DFT results

At the r2SCAN level, hexagonal Tl<sub>2</sub>TiSi<sub>3</sub>O<sub>9</sub> in P6<sub>3</sub>/m, No. 176 shows a theoretical electronic band gap of 3.33 eV. At the r2SCAN level, a (100)-oriented surface of cubic UCo in I2<sub>1</sub>3, No. 199 (spin-unpolarized) shows a surface energy of 2.41 J m⁻². According to G0W0 from r2SCAN, with spin-orbit coupling where it matters, at 300 K, Mg2InSbTe2 in Pmn21 has a DOS mass of holes m<sub>dh</sub> from G0W0 quasiparticle bands of 0.66 m₀. As measured, SiO2 (phase not stated) has a mean surface energy of 0.287 J/m². According to r2SCAN, a (411)-oriented surface of cubic SiO<sub>2</sub> in I-43m, No. 217 has a surface energy of 1.35 J m⁻². According to r2SCAN, a (110)-oriented surface of monoclinic YWN<sub>3</sub> in C2/c, No. 15 (remark: perhaps lowered by a distortion) has a surface energy of 1.36 J m⁻². At the r2SCAN+D4 level, AgTe2 in P-3m1 (wavelength: 633, thickness: 10) shows a yellowness (b*) of 0.0, a CIE 1976 a,b chroma of 1, a flat-surface absorptance averaged over the solar spectrum of 16 %, a daylight transmittance at a film thickness of 10 nm of 29 %, a hyperbolic bandwidth of 0.00 eV and a polarization contrast in reflectance at 633 nm of 6 points. At the r2SCAN level, HfZrAu4 in P4/mmm (remark: the magnetic order is undecided) shows a maximum on-site magnetic moment of 0.22 Bohr magnetons, a J<sub>s</sub> of 0.02 T, an absolute spin polarisation at the Fermi level of 1 % and a magnetic energy difference ΔE = E<sub>other</sub> − E<sub>FM</sub> (lowest-energy other order) of 2 meV per magnetic atom. According to r2SCAN, cubic MgCu<sub>3</sub>H in Pm-3m, No. 221 has a ρ of 6.58 g cm⁻³, an E<sub>compound</sub> − E<sub>competing</sub> phases of 197 meV/atom, a cohesive energy per atom of 3.07 eV per atom and a density of states at the Fermi level of 0.22 per eV per atom.